Computed values

Compound & Space group & Method & Result \\
\hline
KN6Na & #124 & DFT (PBEsol) & electronic dielectric constant 2.72; frequency of the lowest Γ-point optical mode 70 cm⁻¹; highest zone-centre phonon wavenumber with the longitudinal-optical (LO) correction 2162 cm⁻¹; Pekar factor 1/ε_∞ − 1/ε_0 0.244 \\
Pb6S17Sb6 & #18 & DFT (r2SCAN) & electronic dielectric constant 10.32; frequency of the lowest Γ-point optical mode 19 cm⁻¹; highest zone-centre phonon wavenumber with the longitudinal-optical (LO) correction 455 cm⁻¹; average frequency ω_avg of the polar lattice vibrations 51 cm⁻¹ \\
double perovskite MoO6Sr2Zn & #87 & DFT (r2SCAN) & electronic dielectric constant 4.83; frequency of the lowest Γ-point optical mode 27 cm⁻¹; highest zone-centre phonon wavenumber with the longitudinal-optical (LO) correction 812 cm⁻¹ \\
Cd2SbP2I & C2/c & DFT (r2SCAN) & electronic dielectric constant 9.45 \\
BaV2O6 & C2/m & DFT (r2SCAN) & electronic dielectric constant 4.92 \\
C4O4Pb & #12 & DFT (r2SCAN) & electronic dielectric constant 3.97 \\
Al2Ba3N4 & #52 & DFT (r2SCAN) & electronic dielectric constant 5.96; frequency of the lowest Γ-point optical mode 27 cm⁻¹; highest zone-centre phonon wavenumber with the longitudinal-optical (LO) correction 716 cm⁻¹ \\
P2Pb2S6 & #14 & DFT (r2SCAN) & electronic dielectric constant 7.26 \\